Computed values

gaseous SnHI2⁻, singlet, anion of: hydridodiiodotin | ωB97X-D3(BJ) | tin–hydrogen distance: 1.776 Å | tin–iodine distance (centre to ligand): 2.806 Å | bond angle ∠(H–Sn–I): 92 deg | I–Sn–I angle: 99 deg